Computed values

- amorphous HfO2 with 6.7 OH per nm², reaction Ru(tmm)(CO)3 → Ru(tmm)(CO)2* + CO (Ru(tmm)(CO)3 = tricarbonyl(trimethylenemethane)ruthenium), 1.19 nm² cell, gas at 10 Pa: transition-state theory on ωB97M-V//r²SCAN+rVV10 (remark: not checked against measurements; one patch of a glass that a learned potential made; with estimated vibrations) Arrhenius activation energy of desorption of the gaseous product (250 °C) 0.33 eV, log10 of the rate constant of desorption of the gaseous product in s⁻¹ (250 °C) 10.7
- a-Si₃N₄ with an areal density of 4.3 per nm² for NH₂ and 4.3 per nm² for NH, reaction N-H* + MoCl5 → N-MoCl4* + HCl at a full inhibitor layer of acetic acid (bound by AcOH + NH2* → C2H3O2* + NH3; 4.3 per nm²), at a gas pressure of 10 Pa, in a 1.16 nm² simulation cell: transition-state theory on r²SCAN+rVV10 (remark: not checked against measurements; its edge-sharing tetrahedra may be unusually reactive; one patch of a glass that a learned potential made; the by-product is still bonded; the slab has a lower form; with estimated vibrations) Arrhenius activation energy of desorption of the gaseous product (400 °C) 0.51 eV, log10 of the prefactor of desorption of the gaseous product in s⁻¹ (400 °C) 16.0, log10 of the rate constant of desorption of the gaseous product in s⁻¹ (400 °C) 12.2
- a-SiO₂ slab with 4.1 surface OH per nm², reaction C2H5O* + H2 → EtOH + H* at a full inhibitor layer of ethanol (bound by EtOH + OH* → C2H5O* + H2O; 3.4 per nm²), at a gas pressure of 10 Pa, in a 1.45 nm² simulation cell: transition-state theory on HSE06-D3(BJ)//r²SCAN+rVV10 (remark: r2SCAN+rVV10 missed its lab check on layers' densities and losses; one patch of a glass that a learned potential made; the slab has a lower form) Arrhenius activation energy of desorption of the gaseous product (250 °C) 0.34 eV, log10 of the rate constant of desorption of the gaseous product in s⁻¹ (250 °C) 12.7
- a-Al₂O₃ slab with 7.2 surface OH per nm², reaction OH* + Si(nBu)(OH)3 → C4H11O3Si* + H2O (Si(nBu)(OH)3 = butyltrihydroxysilane), at a gas pressure of 10 Pa, in a 1.11 nm² simulation cell: transition-state theory on ωB97M-V//r²SCAN+rVV10 (remark: not checked against measurements; one patch of a glass that a learned potential made; the slab has a lower form; with estimated vibrations) Arrhenius activation energy of desorption of the gaseous product (250 °C) 0.84 eV, log10 of the rate constant of desorption of the gaseous product in s⁻¹ (250 °C) 8.1